Computed values

LDA predicts that Cu4InSn2Bi in Pmm2 (remark: doubtful: it includes the strain energy of another functional's geometry) has a mixing energy relative to Cu4Sn3Bi and Cu4In3Bi in the Pmm2 structure of -10.22 meV atom⁻¹.